DFT results

- interstitial H near the Si$_{3}$N$_{4}$/Al$_{0.25}$Ga$_{0.75}$N interfaces on both polar faces, 5.7 Å into the amorphous Si3N4 from interface 2, the N face, (000-1), of Al0.25Ga0.75N against Si3N4, bonded to 1 N at charge +1, bonded to 1 Si at charge -1: HSE06 (remark: one site in one model; one charge is only metastable; its rebonding leaves an atom further out short of a bond; the H stays a proton, with its electrons on the stack's own atoms; this method missed its lab check; includes rebonding) vertical transition level relative to the valence band maximum of Al$_{0.25}$Ga$_{0.75}$N, q = 0 → +1 2.55 eV, reorganization energy in the final charge state, q = 0 → +1 2.00 eV, mass-weighted atomic displacement on charge capture or emission, ΔQ (+1/0) 7.9 amu^½ Å
- nitrogen vacancy near the Al$_{2}$O$_{3}$/Al$_{0.25}$Ga$_{0.75}$N(0001) interface, 6.1 Å into the Al0.25Ga0.75N from interface 2, the N face, (000-1), of Al0.25Ga0.75N against Al2O3, at a site bonded to 1 Al + 3 Ga: HSE06 (remark: one site in one model; this method missed its lab check) vertical transition level relative to the valence band maximum of Al$_{0.25}$Ga$_{0.75}$N, q = +1 → 0 3.99 eV, reorganization energy in the final charge state, q = +1 → 0 0.72 eV, vertical transition level relative to the valence band maximum of Al$_{0.25}$Ga$_{0.75}$N, q = 0 → +1 2.40 eV, reorganization energy in the final charge state, q = 0 → +1 0.87 eV